We ran transition-state theory on rev-vdW-DF2//r2SCAN+rVV10 on the reaction HfCp(NMe2)3 → C11H22HfN3* + H* (by C-H scission; HfCp(NMe2)3 = (cyclopentadienyl)tris(dimethylamido)hafnium) at a full inhibitor layer of 1-octanethiol (bound by OctSH → C8H17S* + ½ H2; 5.7 per nm²), less one molecule per cell, on bare ruthenium(0001) (supercell area 1.57 nm², p$_{gas}$ = 10 Pa) (remark: not checked against measurements; from a constrained structure, not a true saddle; the final products' energy is unknown; the inhibitors move aside, over an unknown barrier; the reference layer relaxed to a lower form; with estimated vibrations) and found that its log10(net TOF / s⁻¹) at 150 °C, without competing reactions is -49.0, its log10(net TOF / s⁻¹) at 250 °C, without competing reactions is -41.0 and its log10(net TOF / s⁻¹) at 350 °C, without competing reactions is -35.5. We ran transition-state theory on r2SCAN+rVV10 on the reaction O-H* + Ru(EtCp)2 → O-Ru(EtCp)* + EtCpH (Ru(EtCp)2 = bis(ethylcyclopentadienyl)ruthenium) at a full inhibitor layer of aniline (bound by aniline + OH* → C6H6N* + H2O; 4.3 per nm²), less one molecule per cell, on amorphous InGaZnO$_{4}$ film surface with an areal OH density of 6.9/nm² (supercell area 1.16 nm², p$_{gas}$ = 10 Pa) (remark: not checked against measurements; a spectator ligand has slipped on or left its metal; an upper limit; crowded by its periodic images; from a constrained structure, not a true saddle; one patch of a glass that a learned potential made; the slab has a lower form; with estimated vibrations) and found that its Arrhenius E$_{a}$ of the reaction from the adsorbed state at 250 °C is 3.43 eV, its log₁₀ of the Arrhenius prefactor for the surface reaction starting from the adsorbed state, in s⁻¹, at 250 °C is 12.7 and its common logarithm of the forward reaction rate coefficient (per second, from the adsorbed state) at 250 °C is -20.4. We ran optB88-vdW//r2SCAN+rVV10 on the reaction Ru(tmm)(CO)3 → Ru(tmm)(CO)2* + CO* (Ru(tmm)(CO)3 = tricarbonyl(trimethylenemethane)ruthenium) at a full inhibitor layer of iodoethane (bound by EtI → C2H5* + I*; 1.7 per nm²) on bare TiN(100) (1.78 nm² cell) (remark: not checked against measurements; an unconfirmed saddle; its electronic state is in doubt) and found that its activation energy from the adsorbed state is 1.07 eV. When the reaction Ru(PhEt)(Et-chd) → Ru(PhEt)* + Et-chd (Ru(PhEt)(Et-chd) = (1-ethyl-1,4-cyclohexadiene)(ethylbenzene)ruthenium) at a full inhibitor layer of bis(dimethylamino)dimethylsilane (bound by SiMe2(NMe2)2 + H* → SiC4H12N* + C2H7N; 0.7 per nm²) on SiOCH, modeled as methylated amorphous SiO$_{2}$ with 2.8 Si-CH$_{3}$ and 1.4 OH per nm² (supercell area 1.45 nm², p$_{gas}$ = 10 Pa) is calculated with transition-state theory on optB88-vdW//r2SCAN+rVV10 (remark: not checked against measurements; a spectator ligand has slipped on or left its metal; no saddle was found; one patch of a glass that a learned potential made; the products lie above the transition state; the slab may have a lower form; with estimated vibrations), the log10(net TOF / s⁻¹) at 150 °C, without competing reactions is -32.8, the log10(net TOF / s⁻¹) at 250 °C, without competing reactions is -25.7 and the log10(net TOF / s⁻¹) at 350 °C, without competing reactions is -20.9. We ran transition-state theory on optB88-vdW//r2SCAN+rVV10 on the reaction Ru(PhEt)(Et-chd·H)* + H2 → RuH(PhEt)(Et-chd·H)* + H* (with that H on an atom that held the fragment) on amorphous HfO2 with 6.7 OH per nm², carrying the product of O-H* + Ru(PhEt)(Et-chd) → O-Ru(PhEt)(Et-chd·H)* (1.19 nm² cell, gas at 10 Pa) (remark: not checked against measurements; a lower path may exist; one patch of a glass that a learned potential made; the precursor's own reaction is doubtful; with estimated vibrations) and found that its common logarithm of the forward reaction rate coefficient (per second, from the adsorbed state) at 250 °C is 0.0. When the reaction MoO2Cl2 → MoO2Cl* + Cl* on W(110)-(2×1)-O (0.5 ML, threefold hollow sites) (supercell area 1.13 nm², p$_{gas}$ = 10 Pa) is calculated with transition-state theory on r2SCAN+rVV10 (remark: this method missed its lab check on sticking probabilities; a bond of the adsorbed molecule is much longer than in the gas; a lower path may exist; a structure isn't fully relaxed; other bonds change too; the product can fall back, so it assumes a further step that takes 1 s), the log10(net TOF / s⁻¹) at 150 °C, without competing reactions is 4.2, the log10(net TOF / s⁻¹) at 250 °C, without competing reactions is 4.0, the log10(net TOF / s⁻¹) at 350 °C, without competing reactions is 3.7 and the log10(net TOF / s⁻¹) at 450 °C, without competing reactions is 3.3. We ran HSE06-D3(BJ)//r2SCAN+rVV10 on H2 adsorbed on product state of O-H* + RuCp2 → O-Ru(C$_{5}$H$_{5}$)* + CpH on amorphous TiO$_{2}$ with 4.1 OH per nm² (1.46 nm² surface unit cell) (remark: not checked against measurements; includes a rearrangement of the surface; one patch of a glass that a learned potential made) and found that its molecular adsorption energy, E(surface + molecule) − E(surface) − E(molecule) is -0.39 eV. When the reaction HfCp(NMe2)3 → Hf(C5H5)(NMe2)2* + NMe2* (HfCp(NMe2)3 = (cyclopentadienyl)tris(dimethylamido)hafnium) at a full inhibitor layer of butanoic acid (bound by nPrCOOH → C4H7O2* + ½ H2; 6.1 per nm²), less one molecule per cell, on bare Cu(111) (1.48 nm² cell) is calculated with optB88-vdW//r2SCAN+rVV10 (remark: not checked against measurements; a surface atom is drawn up, over an unknown barrier), the ΔE, separated reactants → adsorbed products is 2.07 eV.